Calculated properties

Q: What does r2SCAN meta-GGA give for a gallium–antimony defect pair (Ga_Si–Sb_Si) in Si (elemental silicon) (charge 0) (remark: such values missed their lab check; one k-point can split like atoms by about 0.3 eV; the frozen core may make Si's shifts 10 to 20% too large)?
A: The initial-state Si 2p BE shift vs. the perfect crystal (avg. of 3 atoms, 3.0 Å from defect center) is -0.36 eV, the initial-state Si 2p BE shift vs. the perfect crystal (avg. of 3 atoms, 3.2 Å from defect center) is 0.28 eV, the initial-state Si 2p BE shift vs. the perfect crystal (avg. of 5 atoms, 4.0 Å from defect center) is -0.05 eV and the initial-state Si 2p BE shift vs. the perfect crystal (avg. of 3 atoms, 4.8 Å from defect center) is -0.11 eV.

Task: estimate the r2SCAN meta-GGA result for a boron–hydrogen defect pair (B_Si–H_i) in α-quartz silicon(IV) oxide in P3221 (charge 0) (remark: such values missed their lab check).
Answer: initial-state Si 2p core-level binding energy shift relative to the pristine crystal for an atom 3.1 Å from the defect center 0.02 eV, initial-state O 1s core-level binding energy shift relative to the pristine crystal for an atom 3.3 Å from the defect center 0.30 eV, initial-state Si 2p core-level binding energy shift relative to the pristine crystal for an atom 3.5 Å from the defect center -0.05 eV, initial-state O 1s core-level binding energy shift relative to the pristine crystal for an atom 3.5 Å from the defect center 0.13 eV, initial-state O 1s core-level binding energy shift relative to the pristine crystal for an atom 3.7 Å from the defect center -0.05 eV and initial-state O 1s core-level binding energy shift relative to the pristine crystal for an atom 3.9 Å from the defect center 0.06 eV

Task: estimate the r2SCAN meta-GGA result for antisite nitrogen on the silicon sublattice (N_Si) in β-trisilicon tetranitride (charge -3) (remark: such values missed their lab check; the frozen core may make Si's shifts 10 to 20% too large).
Answer: initial-state Si 2p core-level binding energy shift relative to the pristine crystal for an atom 3.5 Å from the defect center -2.34 eV and initial-state Si 2p core-level binding energy shift relative to the pristine crystal for an atom 3.8 Å from the defect center -2.35 eV

Q: What does r2SCAN meta-GGA give for interstitial F next to interstitial F in 4H-SiC in P63mc (4H polytype, charge 0) (remark: such values missed their lab check; the frozen core may make Si's shifts 10 to 20% too large)?
A: The initial-state Si 2p core-level binding energy shift relative to the pristine crystal for an atom 1.4 Å from the defect center is 1.02 eV, the initial-state Si 2p core-level binding energy shift relative to the pristine crystal for an atom 2.2 Å from the defect center is 0.22 eV, the mean initial-state Si 2p binding energy shift from the pristine crystal for 2 atoms at 2.8 Å from the defect centre, 3rd highest in value of 3 inequivalent sets there is 0.06 eV, the Si 2p BE shift vs. defect-free bulk in the initial-state approximation (single atom 2.8 Å from the defect centre, 2nd highest in value of 3 environments at this distance) is 0.19 eV and the silicon 2p initial-state core-level shift (CLS) in binding energy with respect to the pristine crystal, for the one atom with the highest value among 3 inequivalent types 2.8 Å from the center of the defect is 0.26 eV.

Task: estimate the r2SCAN meta-GGA result for interstitial Zn in zinc-blende SiGe in F-43m (an ordered alloy, charge 0) (remark: such values missed their lab check; one k-point can split like atoms by about 0.3 eV; the frozen core may make Si's shifts 10 to 20% too large).
Answer: initial-state Si 2p BE shift vs. the perfect crystal (avg. of 4 atoms, 2.5 Å from defect center) 0.17 eV and initial-state Si 2p BE shift vs. the perfect crystal (avg. of 5 atoms, 4.6 Å from defect center) 0.03 eV

Task: estimate the r2SCAN meta-GGA result for an oxygen divacancy (V_O–V_O) in Si2N2O (disilicon dinitride oxide) in Cmc21 (charge +2) (remark: such values missed their lab check; the frozen core may make Si's shifts 10 to 20% too large).
Answer: initial-state Si 2p BE shift vs. the perfect crystal (avg. of 2 atoms, 2.5 Å from defect center) 1.08 eV and initial-state Si 2p BE shift vs. the perfect crystal (avg. of 2 atoms, 3.3 Å from defect center) 1.85 eV